{"formula": "clean β-Si3N4(0001) slab", "case": "surface Si atom (bonded to 3 N, and to Cl of the adsorbate; 0.2 Å below the adsorbate-free surface's top heavy atom; one of 2 alike) beside reacted Si2Cl6 (split into Cl4Si2 (on N and Si) and 2 × Cl (on Si)), at a coverage of 0.67/nm²", "xc": "r2SCAN on r2SCAN+rVV10 geometries", "remark": "the surface is metastable, as it has a lower form; other products may be lower", "Q_Bader of Si (ground state) [e]": 3.04, "q_Bader(Si) with the core hole (hole charge included) [e]": 2.85}
{"formula": "Si(100)-(2×1), with one OH and one H on each dimer, and every OH on the same side of the row", "case": "surface Si atom (bonded to O and 2 Si, and to Cl of the adsorbate; 1.5 Å below the adsorbate-free surface's top heavy atom) beside reacted PCl3 (split into Cl2P (on Si) and Cl (on Si)), coverage 0.85 per nm²", "xc": "r2SCAN on r2SCAN+rVV10 geometries", "remark": "the surface is metastable, as it has a lower form; other products may be lower", "Q_Bader of Si (ground state) [e]": 1.26, "q_Bader(Si) with the core hole (hole charge included) [e]": 0.56}